Simulation summary

Task: estimate the DFT-PBE result for Sc2GaAlN4 in Cm (remark: without LO-TO splitting).
Answer: top optical phonon 670 cm-1

Task: estimate the DFT-PBE result for SiC3O8 in P3m1.
Answer: mean electron mass 0.80 m_e